{"formula": "cubic gallium antimonide", "sg": "F-43m", "case": "gallium recoil atom, bonded to 4 Sb, 144-atom cell at 0 K, kicked along [-1 0.15 0.55], 46° from pointing at a bonded neighbour, on a line that passes 1.2 Å from the Sb atom 4.9 Å ahead, one trajectory after a recoil of 24.8 eV", "xc": "r2SCAN molecular dynamics", "time of the highest potential energy [fs]": 246.4, "distance of the struck atom from its site (at the highest potential energy) [Å]": 3.12, "closest Ga-Ga approach in the cell [Å]": 2.12, "closest Ga-Sb approach in the cell [Å]": 1.74, "closest Sb-Sb approach in the cell [Å]": 2.47}
{"formula": "hexagonal silicon carbide", "sg": "P63mc", "case": "carbon recoil atom, 4H polytype, on one of the polytype's inequivalent sites, bonded to 4 Si, 192-atom cell at 0 K, kicked about 3° off [000-1], 3° from pointing at a bonded neighbour, on a line that passes 0.1 Å from the Si atom 1.9 Å ahead, one trajectory after a recoil of 97.2 eV", "xc": "r2SCAN molecular dynamics", "time of the highest potential energy [fs]": 66.1, "distance of the struck atom from its site (at the highest potential energy) [Å]": 3.66, "closest C-C approach in the cell [Å]": 1.12, "closest C-Si approach in the cell [Å]": 0.82, "closest Si-Si approach in the cell [Å]": 1.70}
{"formula": "IGZO", "case": "oxygen recoil atom, layered, Ga/Zn-ordered structure, axes b < a < c, bonded to 3 In and 1 Zn, 182-atom cell at 0 K, kicked about 3° off [100], 60° from pointing at a bonded neighbour, on a line that passes 0.9 Å from the In atom 3.9 Å ahead, one trajectory after a recoil of 14.3 eV", "xc": "r2SCAN molecular dynamics", "time of the highest potential energy [fs]": 121.4, "distance of the struck atom from its site (at the highest potential energy) [Å]": 4.04, "closest Ga-Ga approach in the cell [Å]": 3.01, "closest Ga-In approach in the cell [Å]": 3.40, "closest Ga-O approach in the cell [Å]": 1.75, "closest Ga-Zn approach in the cell [Å]": 2.82}
{"formula": "boron nitride", "case": "nitrogen recoil atom, hexagonal BN structure, bonded to 3 B, 192-atom cell at 0 K, at r2SCAN+rVV10's lattice, kicked about 3° off [11-20], 33° from pointing at a bonded neighbour, on a line that passes 0.1 Å from the N atom 2.5 Å ahead, one trajectory after a recoil of 32.6 eV", "xc": "r2SCAN molecular dynamics", "time of the highest potential energy [fs]": 29.0, "distance of the struck atom from its site (at the highest potential energy) [Å]": 2.32, "closest B-B approach in the cell [Å]": 1.85, "closest B-N approach in the cell [Å]": 1.03, "closest N-N approach in the cell [Å]": 1.37}